Computed values

Calculations on CaRhBi2 (P4/nmm) with r²SCAN yield a lattice constant a of 4.558 Å and a lattice constant c of 9.950 Å.